First-principles data

Q: What does TM give for Ga2LaMgNi2 (P-3m1)?
A: The average DOS within approximately ±0.2 eV of the Fermi level is 0.631 states/eV per atom.